DFT results

formula; space group; system; functional; remark; energy of substitution [eV]
α-sodium monouranate; -; Sr_{Na} center, 1/8 substitution; OFR2; -; -2.15
CaYPd4In2; P-6m2; W_{Ca} center, 1/4 substitution; PET-MAD-S 1.6 (machine-learned potential); -; 3.90
Ge11Si; C2; As_{Ge} center (site 1 of 6), 1/44 substitution; SevenNet-0+D3(BJ) (machine-learned potential); -; 0.22
PdCuAl2; P4/mmm; Pt_{Cu} center, 1/8 substitution; optB88-vdW; doubtful: it includes the strain energy of another functional's geometry; -1.68
Nb15Rh; Pm-3m; Zr_{Nb} center (site 4 of 4), 1/30 substitution; HSE06; doubtful: it includes the strain energy of another functional's geometry; 0.44
TiPtO4; I41md; N_{O} center (next to 2 Pt and 1 Ti), 1/24 substitution; PBEsol; -; 2.96
Hf4Co7Ge6; Im-3m; substitutional vanadium impurity at the cobalt site (6-fold site), 1/14 substitution; MS0; doubtful: it includes the strain energy of another functional's geometry; 0.28
CV2; P-3m1; Se_{C} center, 1/9 substitution; LDA; doubtful: it includes the strain energy of another functional's geometry; 3.27